crystal & space group & system & method & E$_{vac}$ − E$_{F}$ [eV] \\
\hline
Sr$_{2}$Rh$_{4}$Sn$_{3}$Sb(100) & No. 115 & SrRh$_{2}$Sn$_{2}$ termination above SrRh$_{2}$SnSb & r²SCAN & 3.81 \\
Sr$_{3}$Ta$_{4}$O$_{12}$(100) & No. 204 & Sr$_{3}$O$_{4}$ termination above 2 O & r²SCAN & 1.22 \\
Bi2FeO6 & P42/mnm & (101) surface, ending in O over BiO and BiO & r²SCAN & 5.66 \\
La5Ru2 & C2/c & (001) surface, ending in half a plane of La over La and La & r²SCAN & 2.49 \\
La$_{8}$CoRuRh$_{2}$(010) & No. 10 & La$_{2}$Co termination above La$_{2}$Rh & r²SCAN & 2.70 \\
Fe3Co4Ge & P4/mmm & (001) surface, ending in half a plane of FeGe over 2 Co & r²SCAN & 4.19 \\
Ta$_{3}$WIr$_{4}$(001) & No. 47 & TaIr termination above TaIr and WIr & r²SCAN & 4.72 \\
TaH & Cccm & (001) surface, ending in H over Ta & r²SCAN & 3.99 \\
Co$_{3}$Ni$_{7}$(010) & No. 12 & Co$_{3}$Ni$_{7}$ termination above Co$_{3}$Ni$_{7}$ & r²SCAN & 4.76 \\
CrMn$_{2}$GeC(101) & No. 140 & C termination above Mn & r²SCAN & 4.84 \\
Ti$_{3}$VC$_{2}$(011) & No. 74 & C termination above 2 Ti & r²SCAN & 3.63 \\
L10 NiCu(001) & - & Ni termination above Cu & r²SCAN & 4.78 \\
Mo$_{2}$CoB$_{2}$(001) & No. 71 & Mo termination above Mo & r²SCAN & 4.53 \\
La$_{4}$Pd$_{10}$In$_{21}$(40$\bar{1}$) & No. 12 & In termination above LaIn & r²SCAN & 3.61 \\
LaMg$_{2}$(10$\bar{1}$1) & No. 194 & La termination above LaMg & r²SCAN & 2.98 \\
Rh$_{3}$Si$_{4}$(100) & No. 62 & Rh termination above Si & r²SCAN & 4.82 \\
Tb3Pd7P4 & C2/m & (001) surface, ending in Pd over Pd and Tb & r²SCAN & 3.85 \\
Ti$_{2}$Ge$_{3}$Si(010) & No. 51 & a half-occupied layer of TiGeSi termination above TiGe$_{2}$ & r²SCAN & 4.05 \\
rock-salt ScSe & Fm-3m & (110) surface, ending in ScSe over ScSe & r²SCAN & 3.08 \\
Co2Sn3Te3 & R-3 & (10-11) surface, ending in half a plane of Sn2Te2 over SnTe2 & r²SCAN & 4.81 \\
CsCl-type LaAg(110) & - & LaAg termination above LaAg & r²SCAN & 2.84 \\
BaTi$_{2}$As$_{2}$O(101) & No. 123 & As termination above BaTi & r²SCAN & 3.80 \\
SrAu$_{2}$ZnSn(001) & No. 119 & a half-occupied layer of Au termination above Sr & r²SCAN & 3.43 \\
BaNiSn$_{2}$Ge(112) & No. 107 & Ge termination above BaSn$_{2}$ & r²SCAN & 3.51 \\